First-principles data

When isolated Cu atom on defective free-standing ML 1H-MoSe2 (one V_Se, upper Se sublayer) (at the transition state for crossing the sheet) is calculated with r2SCAN+rVV10, the height above the sheet's mid-plane is -0.08 Å, the Bader charge of Cu is 0.08 e, the Hirshfeld moment of Cu is 0.07 μB, the net spin moment is 1 μB, the shortest Cu-Mo distance is 2.27 Å and the shortest Cu-Se distance is 2.37 Å.

When single Co atom on freestanding monolayer h-BN with one N vacancy (adatom arriving from the upper side, at its relaxed position) is calculated with r2SCAN+rVV10 (remark: this method missed its lab check), the height above the sheet's mid-plane is 1.27 Å.

We ran r2SCAN+rVV10 on one Pd atom on a free-standing octahedral (1T) HfSe2 monolayer missing one Se atom from its upper face (at the transition state for crossing the sheet) and found that its height above the sheet's mid-plane is -0.15 Å, its Bader charge of Pd is -0.41 e, its shortest Pd-Se distance is 2.57 Å, its shortest Pd-Hf distance is 2.61 Å and its deformation energy of the sheet is 0.43 eV.

We ran r2SCAN+rVV10 on one O atom on free-standing monolayer 1H-MoS2 with O in place of one S of the upper face (where it lands from below) and found that its height above the sheet's mid-plane is -2.94 Å, its Bader charge of O is -1.16 e, its magnetic moment in the PAW sphere of O is 0.00 μB, its shortest distance from the guest O to the sheet's S is 1.47 Å, its largest displacement of an atom of the sheet is 0.11 Å and its net spin moment is 0.00 μB.

We ran r2SCAN+rVV10 on single Sb atom on freestanding monolayer h-BN with one N vacancy (adsorption site on approach from below) (remark: this method missed its lab check) and found that its height above the sheet's mid-plane is -1.84 Å.

When one Zr atom on substrate-free monolayer 1H-WS2 with a W-centred vacancy including three of its first-shell S atoms (cut from the top face) (adatom arriving from the upper side, at its relaxed position) is calculated with r2SCAN+rVV10 (remark: this method missed its lab check), the height above the sheet's mid-plane is -0.06 Å.

When one Sb atom on substrate-free monolayer 1H-MoSe2 with a Mo-centred vacancy including three of its first-shell Se atoms (cut from the top face) (adsorption site on approach from below) is calculated with r2SCAN+rVV10 (remark: this method missed its lab check), the height above the sheet's mid-plane is -1.81 Å.

When single Ti atom on free-standing ML h-BN with an B-rich 5-7 tilt grain boundary (B-B bonds, misorientation 21.8°) (adsorption site on approach from below) is calculated with r2SCAN+rVV10 (remark: this method missed its lab check), the height above the sheet's mid-plane is -1.77 Å.

When one Sc atom on free-standing monolayer 1H-MoSe2 with one Se vacancy in the upper face (where it lands from below) is calculated with r2SCAN+rVV10 (remark: this method missed its lab check), the height above the sheet's mid-plane is -2.94 Å.

When isolated Zn atom on defective free-standing ML 1H-TaS2 (one V_S, upper S sublayer) (at the transition state for crossing the sheet) is calculated with rev-vdW-DF2, the height above the sheet's mid-plane is -0.11 Å, the Bader charge of Zn is 0.06 e, the Hirshfeld moment of Zn is 0.00 μB, the net spin moment is 0 μB, the shortest Zn-S distance is 2.23 Å and the shortest Zn-Ta distance is 2.43 Å.

When a single Si atom on a freestanding h-BN monolayer with one N vacancy (the relaxed defect's two sides differ, and one is called the upper, where it lands from below) is calculated with r2SCAN+rVV10, the height above the sheet's mid-plane is -1.38 Å, the Bader charge of Si is 1.51 e, the magnetic moment in the PAW sphere of Si is 0.28 μB, the shortest distance from the guest Si to the sheet's B is 1.95 Å, the largest displacement of an atom of the sheet is 1.08 Å and the net spin moment is 1 μB.

When isolated Co atom on defective free-standing ML 1H-WS2 (one V_S, upper S sublayer) (at the transition state for crossing the sheet) is calculated with r2SCAN+rVV10, the height above the sheet's mid-plane is -0.14 Å, the Bader charge of Co is 0.14 e, the Hirshfeld moment of Co is 0.62 μB, the net spin moment is 1 μB, the shortest Co-W distance is 2.19 Å and the shortest Co-S distance is 2.25 Å.

We ran r2SCAN+rVV10 on one Al atom on a free-standing trigonal-prismatic (1H) WSe2 monolayer missing two adjacent Se atoms from its upper face (at the transition state for crossing the sheet) and found that its height above the sheet's mid-plane is -2.34 Å, its Bader charge of Al is 1.90 e, its Hirshfeld moment of Al is 0.29 μB, its net spin moment is 1 μB, its shortest Al-Se distance is 2.25 Å and its shortest Al-W distance is 2.60 Å.

When one Cs atom on a free-standing octahedral (1T) PtSe2 monolayer missing one Se atom from its upper face (adatom arriving from the upper side, at its relaxed position) is calculated with r2SCAN+rVV10 (remark: this method missed its lab check), the height above the sheet's mid-plane is 3.09 Å.

We ran r2SCAN+rVV10 on one K atom on a free-standing octahedral (1T) SnS2 monolayer missing one S atom from its upper face (at the transition state for crossing the sheet) and found that its height above the sheet's mid-plane is -0.52 Å, its Bader charge of K is 0.75 e, its Hirshfeld moment of K is 0.04 μB, its net spin moment is 1 μB, its shortest K-S distance is 2.81 Å and its shortest K-Sn distance is 3.41 Å.

When one Co atom on free-standing monolayer 1H-NbS2 with one S vacancy in the upper face (where it lands from below) is calculated with rev-vdW-DF2 (remark: the same calculation in r2SCAN+rVV10 missed its lab check), the height above the sheet's mid-plane is -1.76 Å.

When one Cr atom on free-standing monolayer 1H-WSe2 with one Se vacancy in the upper face (where it lands from below) is calculated with r2SCAN+rVV10 (remark: this method missed its lab check), the height above the sheet's mid-plane is -3.25 Å.

When one Mo atom on free-standing monolayer 1H-WS2 with one S vacancy in the upper face (at the transition state for passing through) is calculated with r2SCAN+rVV10, the height above the sheet's mid-plane is 0.34 Å, the Bader charge of Mo is 0.76 e, the Hirshfeld moment of Mo is 0.26 μB, the net spin moment is 0 μB, the shortest Mo-W distance is 2.33 Å and the shortest Mo-S distance is 2.34 Å.

When one Zn atom on free-standing monolayer h-BN with a 21.8° tilt boundary of pentagons and heptagons, with B-B bonds (where it lands from below) is calculated with r2SCAN+rVV10 (remark: this method missed its lab check), the height above the sheet's mid-plane is -3.06 Å.

We ran r2SCAN+rVV10 on Au single atom + V_Se(top) in free-standing GaSe monolayer (adsorption site on approach from below) (remark: this method missed its lab check) and found that its height above the sheet's mid-plane is -4.27 Å.

We ran r2SCAN+rVV10 on one Cu adatom on free-standing monolayer h-BN with a Stone-Wales defect (adatom arriving from the upper side, at its relaxed position) (remark: this method missed its lab check; the atom heals the defect) and found that its height above the sheet's mid-plane is 2.00 Å.

We ran r2SCAN+rVV10 on one Pd atom on substrate-free monolayer 1H-MoSe2 with a Mo-centred vacancy including three of its first-shell Se atoms (cut from the top face) (adsorption site on approach from below) (remark: this method missed its lab check) and found that its height above the sheet's mid-plane is -1.45 Å.

When one Cu atom on substrate-free monolayer 1H-WSe2 with a W-centred vacancy including three of its first-shell Se atoms (cut from the top face) (at the transition state for crossing the sheet) is calculated with r2SCAN+rVV10, the height above the sheet's mid-plane is -0.16 Å, the Bader charge of Cu is 0.26 e, the Hirshfeld moment of Cu is 0.04 μB, the net spin moment is 1 μB, the shortest Cu-Se distance is 2.30 Å and the shortest Cu-W distance is 2.73 Å.

We ran r2SCAN+rVV10 on single Ir atom on free-standing ML h-BN with an N-rich 5-7 tilt grain boundary (N-N bonds, misorientation 21.8°) (adsorption site on approach from below) (remark: this method missed its lab check) and found that its height above the sheet's mid-plane is -2.08 Å.

We ran rev-vdW-DF2 on one copper atom on free-standing monolayer 1H-TaS2 with oxygen in place of one sulfur of the upper face (adsorption site on approach from below) (remark: the same calculation in r2SCAN+rVV10 missed its lab check) and found that its height above the sheet's mid-plane is -2.68 Å.

When one Au atom on free-standing monolayer 1H-WS2 with a vacancy of one W and three of its S neighbours (cut from the upper face) (at its deepest site) is calculated with r2SCAN+rVV10, the height above the sheet's mid-plane is -0.25 Å, the Bader charge of Au is -0.11 e, the Hirshfeld moment of Au is 0.02 μB, the net spin moment is 1 μB, the shortest Au-S distance is 2.34 Å and the shortest Au-W distance is 2.86 Å.

When isolated Ir atom on defective free-standing ML 1H-WS2 (one V_S, upper S sublayer) (adatom arriving from the upper side, at its relaxed position) is calculated with r2SCAN+rVV10 (remark: this method missed its lab check), the height above the sheet's mid-plane is 1.78 Å.

When one Ni adatom on free-standing monolayer h-BN with a Stone-Wales defect (adsorption site on approach from below) is calculated with r2SCAN+rVV10 (remark: this method missed its lab check; the atom heals the defect), the height above the sheet's mid-plane is -1.99 Å.

When one Co atom on a free-standing octahedral (1T) PtS2 monolayer missing one S atom from its upper face (adatom arriving from the upper side, at its relaxed position) is calculated with r2SCAN+rVV10 (remark: this method missed its lab check), the height above the sheet's mid-plane is 1.26 Å.

We ran r2SCAN+rVV10 on one iron atom on free-standing monolayer 1H-MoS2 with oxygen in place of one sulfur of the upper face (adatom arriving from the upper side, at its relaxed position) (remark: this method missed its lab check) and found that its height above the sheet's mid-plane is 2.44 Å.

When one Ir atom on a free-standing trigonal-prismatic (1H) MoS2 monolayer missing two adjacent S atoms from its upper face (at the transition state for crossing the sheet) is calculated with r2SCAN+rVV10 (remark: the highest hop lies on one face, not in the crossing), the height above the sheet's mid-plane is -2.93 Å, the Bader charge of Ir is 0.27 e, the Hirshfeld moment of Ir is 1.26 μB, the net spin moment is 1 μB, the shortest Ir-S distance is 2.20 Å and the shortest Ir-Mo distance is 3.08 Å.

We ran rev-vdW-DF2 on isolated Au atom on defective free-standing ML 1H-TaS2 (one V_S, upper S sublayer) (adsorption site on approach from below) (remark: the same calculation in r2SCAN+rVV10 missed its lab check) and found that its height above the sheet's mid-plane is -1.84 Å.